First-principles data

LDA gives a two-dimensional structure of Pd1 Pt1 S4 (space group P2/m, No. 10) (2 layers) an EA of 5.5 eV. r²SCAN gives Li substituting for C in a sheet of C (1.39% Li) (remark: doubtful) an EA of 3.6 eV. GGA-PBE predicts that Cd1 Se1 Sn2 Te2(010) surface (space group P2₁/m, No. 11) (4.4 Å film) has an EA of 4.1 eV. GGA-PBE predicts that the (11-20) surface of MgCdTe2 (space group R3m) (7.0 Å film) has an EA of 3.6 eV. PBEsol+D3(BJ) predicts that the (10-10) surface of wurtzite AlN (space group P63mc) (8.1 Å film) has an EA of 3.2 eV. In experiments on AlN (P63mc), the electron affinity is 1.9 eV. HSE06@PBE predicts that a two-dimensional structure of Al1 In1 Se2 has an EA of 3.9 eV. HSE06@PBE predicts that a thin film exposing the (0001) face of O2 Si1 (about 13 Å thick, with Se for the outermost O) has an EA of 3.6 eV. HSE06@PBE predicts that the (100) surface of YNbO4 (space group P21) (10.2 Å film) has an EA of 3.3 eV. LDA+SOC gives a two-dimensional structure of Br1 Ge1 I1 (space group P3m1, No. 156) (3 layers) (remark: doubtful) an EA of 4.0 eV. HSE predicts that N2 O1 Si1 Ti1(010) surface (space group Cc, No. 9) (8.7 Å film) has an EA of 2.9 eV. PBE+D3 predicts that rutile GeO₂(100) surface (space group P4₂/mnm, No. 136) (13.3 Å film) has an EA of 6.4 eV. r²SCAN predicts that O2 Zr1(001) surface (space group Pnma, No. 62) (19.4 Å film) has an EA of 2.1 eV. Experiment gives O2 Zr1 (phase not stated) an electron affinity of 2.07 eV. GGA-PBE gives the (010) surface of Ga2AlN3 (space group Imm2) (14.2 Å film) an EA of 3.7 eV. HSE06@PBE predicts that Hf1 Li2 O3(100) surface (space group C2/m, No. 12) (4.7 Å film) has an EA of 1.1 eV. PBEsol+D3 gives Cd2 S3 Te1 Zn2(11-20) surface (space group P3m1, No. 156) (4.0 Å film) an EA of 3.2 eV. rev-vdW-DF2 gives a sheet of BeCl2 (space group P-3m1) (2 layers) an EA of 1.9 eV. r2SCAN+rVV10 predicts that Ge1 Si2(11-20) surface (space group P3m1, No. 156) (3.9 Å film, hydrogen-capped) has an EA of 2.8 eV. HSE06@PBE predicts that La1 O3 Y1(010) surface (space group P2₁/m, No. 11) (3.7 Å film) has an EA of 1.2 eV. r²SCAN gives perovskite BaZrS₃(100) surface (10.6 Å film) an EA of 4.7 eV. GGA-PBEsol gives O2 Ti1(11-20) surface (space group P6₂22, No. 180) (6.7 Å film) an EA of 4.1 eV. Experiment gives O2 Ti1 (rutile, P42/mnm) an electron affinity of 3.9 eV (approximate). GGA-PBE gives a thin film exposing the (100) face of Cd1 Ge1 Sr1 Te4 (about 13 Å thick (on the ordered crystal's own axes), with S for the outermost Te) an EA of 4.5 eV. HSE06+D3(BJ) predicts that a two-dimensional structure of C1 Ge1 has an EA of 2.5 eV. revPBE predicts that C1 Ca1 N2(11-20) surface (space group R-3m, No. 166) (7.4 Å film) has an EA of 1.4 eV. GGA-PBEsol gives the (10-10) surface of Mg2ZnO3 (space group P-3m1) (5.2 Å film) an EA of 4.3 eV. r2SCAN+D4 gives a two-dimensional structure of Ga2 S1 Se1 (space group P3m1, No. 156) (4 layers) an EA of 3.8 eV. r2SCAN+rVV10 gives a two-dimensional structure of Pt1 S2 Se2 Zr1 (space group Pm, No. 6) (1 layer) (remark: doubtful) an EA of 5.3 eV. GGA-PBEsol gives Ca1 F4 Zn1(010) surface (space group Cmmm, No. 65) (7.1 Å film) an EA of 3.3 eV. HSE06@PBE gives Au1 K1 Na2 O2(001) surface (space group Pnnm, No. 58) (7.9 Å film) an EA of 1.6 eV. r²SCAN predicts that Ag2 Ba1 S4 Ti1(010) surface (space group I222, No. 23) (3.5 Å film) has an EA of 4.0 eV. GGA-PBE gives a two-dimensional structure of Pt1 Se4 Zr1 an EA of 4.8 eV. HSE predicts that the (11-20) surface of Ge3Si (space group P3m1) (11.9 Å film, hydrogen-capped) has an EA of 3.2 eV. WC gives a sheet of CdCl2 (space group R-3m) (1 layer) an EA of 4.1 eV.